At the r²SCAN+rVV10 level, a substrate-free ZrO2 film with a thickness of 3 cation layers, cut parallel to the (100) plane of the polar Pca21 crystal (c as the polar axis, unpassivated) (remark: not checked against measurements; the film left that phase as it relaxed, and what it became depends on the search) shows a half the slab's total excess 2D stress along the 5.06 Å lattice vector (tensile positive) of 1.18 N/m, an excess stress per surface transverse to the 5.06 Å cell edge (positive values tensile) of 1.54 N/m and an absolute excess shear stress per surface along the 5.06 Å lattice vector of 0.03 N/m.

At the r²SCAN+rVV10 level, a substrate-free Hf0.5Zr0.5O2 film 4 cation layers thick, cut parallel to the (110) plane of the tetragonal P42/nmc crystal (2 O replaced (2 F for each) per 26 Å² surface cell per side, layer-by-layer Hf/Zr ordering, indices of the 3.6 × 3.6 × 5.2 Å bulk cell) (remark: not checked against measurements; the film left that phase as it relaxed, and what it became depends on the search) shows a half the slab's total excess 2D stress along the 5.06 Å lattice vector (tensile positive) of -3.86 N/m, an excess stress per surface transverse to the 5.06 Å cell edge (positive values tensile) of -5.65 N/m and an absolute excess shear stress per surface along the 5.06 Å lattice vector of 0.00 N/m.